## triclinic Ag7Cu2(1 0 0) surface (space group P-1), film 9.6 angstroms in thickness
PBEsol results
mean distance to the nearest neighbour: 2.658 Å
distance between the film's outermost nuclei: 8.885 Å
shortest distance between two atoms: 2.600 Å

## orthorhombic gersdorffite (NiAsS), (1 0 0) slab, film 5.6 angstroms in thickness
r2SCAN+SOC results
density of states within about 0.2 eV of the Fermi level: 0.544 states/eV per atom

## rhombohedral SrTl2SnCl6 (space group R3), neutral Tl vacancy (VTl) (site 2 of 2), supercell of 30 atoms
PBEsol results
net spin moment of the cell: 1 μB
largest spin moment on one atom: 0.274 μB

## trigonal BaInSnH (space group P3m1)
r2SCAN+rVV10 results
calculated widest gap near the Fermi level: 0.681 eV
calculated gap between filled and empty levels: 0.681 eV

## rock-salt BaO (space group Fm-3m)
TASK results
calculated widest gap near the Fermi level: 3.275 eV
calculated gap between filled and empty levels: 3.275 eV
experiment: band gap 4.0 eV (rocksalt)

## Pd3CuZn (space group Cmcm), (001) surface, 4.0 Å film
HSE06 results
work function: 4.97 eV

## trigonal ordered Ga0.25Al0.75As0.75Sb0.25 (space group P3m1), neutral As vacancy (VAs) (next to 3 Al and 1 Ga), 32-atom supercell, referenced to the pure elements
HSE06 results
remark: doubtful: it includes the strain energy of another functional's geometry
defect formation energy: 4.23 eV

## CsVS2O8 (space group P-3)
PBEsol results
lattice constant a: 4.893 Å
lattice constant c: 8.785 Å

## orthorhombic Ga6P2As3Sb (space group Pmm2), neutral As vacancy (VAs) (site 2 of 2), 24-atom supercell, referenced to the pure elements
r2SCAN+SOC results
remark: doubtful: it includes the strain energy of another functional's geometry
defect formation energy: 3.37 eV

## orthorhombic LaYTe2O2 (space group Aea2)
SevenNet-0 (machine-learned potential) results
bulk modulus: 85 GPa

## monoclinic Cd4SiSe6 (space group Cc)
DD-r2SCANH results
calculated widest gap near the Fermi level: 2.038 eV
calculated gap between filled and empty levels: 2.038 eV
experiment: band gap 1.74 eV (single crystal, direct, photocurrent quantum yield spectra)

## orthorhombic ordered Sn0.5Ge0.5O2(1 0 0) surface (space group Pmmm), film 7.6 angstroms in thickness
r2SCAN results
surface energy: 1.96 J/m²

## cristobalite-type PNO (space group I2_12_12_1), neutral native O interstitial (O_i), 48-atom supercell, referenced to the pure elements
vdW-DF results
remark: doubtful: it includes the strain energy of another functional's geometry
defect formation energy: 1.14 eV

## rhombohedral LiGdS2 (space group R-3m)
HSE06 results
volume: 20.8 Å³ per atom

## L12 VCo3, Pt at the vanadium position (Pt_V), 1-in-8 replacement
r2SCAN results
density of states within about 0.4 eV of the Fermi level: 1.043 states/eV per atom

## Pd13Ag3 (space group Amm2)
r2SCAN+D3(BJ)-ATM results
density of states within about 0.4 eV of the Fermi level: 1.326 states/eV per atom

## Ir2In5, slab model of the (001) surface, thickness ≈ 11 Å, Zn substituted for the outermost In
r2SCAN results
work function: 4.41 eV

## tetragonal WFeCo2 (space group P4/mmm), Ti at the W position (TiW), 1-in-8 replacement
optB88-vdW results
remark: doubtful: it includes the strain energy of another functional's geometry
substitution energy: -0.95 eV

## monoclinic Ga2AlTe3 (space group C2/m), neutral O in an interstitial position (O_i), supercell of 36 atoms
r2SCAN+D4 results
calculated widest gap near the Fermi level: 1.593 eV
calculated gap between filled and empty levels: 1.593 eV

## orthorhombic Y2Cu4AlGe3 (space group C222)
LDA results
density of states within about 0.4 eV of the Fermi level: 0.319 states/eV per atom

## orthorhombic GaAl2As3(1 0 0) surface (space group Pmn2_1), film 4.0 angstroms in thickness
HSE06 results
calculated smallest direct gap: 2.709 eV

## rhombohedral Cu3P2O8 (space group R3), Sb at the P position (SbP) (site 2 of 2), 1-in-4 replacement
HSEsol results
remark: not the ground state
calculated gap between filled and empty levels: 2.794 eV
net spin moment of the cell: 6 μB
largest spin moment on one atom: 0.760 μB

## tetragonal LaIrSiN (space group P4/nmm), P at the N position (PN), 1-in-8 replacement
r2SCAN results
substitution energy: 1.18 eV

## In2CrMnO6 (space group P1), neutral O vacancy (site 2 of 6), 30-atom cell, from the pure elements
optB88-vdW results
remark: doubtful: it includes the strain energy of another functional's geometry
defect formation energy: 4.45 eV

## hexagonal FeNi2 (space group P-62m), neutral Fe vacancy (VFe) (site 2 of 2), 27-atom host supercell, Fe-rich regime
r2SCAN results
defect formation energy: 1.00 eV

## BiInO3 (space group Pna21), (100) surface, 8.9 Å film
PBEsol results
surface energy: 0.86 J/m²

## SbSBr (space group C2/m), neutral Sb-on-S antisite, 36-atom cell
r2SCAN+D3(BJ) results
net spin moment of the cell: 1 μB
largest spin moment on one atom: 0.229 μB

## CrRh2, slab model of the (10-10) surface, thickness ≈ 12 Å, Ru substituted for the outermost Rh
r2SCAN results
remark: doubtful
density of states within about 0.2 eV of the Fermi level: 0.969 states/eV per atom
spin polarisation near the Fermi level: 41.10 %
largest spin moment on one atom: 3.351 μB

## orthorhombic Y5Ge3 (space group Fmmm), neutral H in an interstitial position (H_i), supercell of 32 atoms
r2SCAN results
density of states within about 0.4 eV of the Fermi level: 0.838 states/eV per atom

## tetragonal SrNi6P2 (space group P4/mmm), neutral Ni vacancy (VNi) (12-fold site), supercell of 36 atoms
PBEsol+DMFT results
largest lasting moment of a d shell in the paramagnet: 0.446 μB
largest instantaneous moment of a d shell: 1.047 μB

## orthorhombic FePtCu(0 1 0) surface (space group Imm2), film 9.1 angstroms in thickness
r2SCAN results
net moment: 1.17 μB per atom

## monoclinic Zr7TaC4N4 (space group Pm), Hf at the Zr position (HfZr) (site 5 of 7), 14.3% Hf doping
r2SCAN+SOC results
density of states within about 0.4 eV of the Fermi level: 0.288 states/eV per atom